Q: What does r2SCAN give for the manganese nickel arsenide MnNiAs in P4$_{2}$/mmc?
A: The volume per atom is 15 Å^3/atom.

Q: What does r2SCAN give for Y2Mn2GeSi in P4mm?
A: The volume per atom is 20 Å^3/atom.